Calculated properties

Task: estimate the HSE result for Pt substituting for Mg (PtMg) in cubic ordered Mg0.125Zn0.875Se (F-43m, cubic) (ordered alloy).
Answer: r_min(Pt–Se), charge state q = -2 2.44 Å and Pt off-site displacement, q = -2 0.79 Å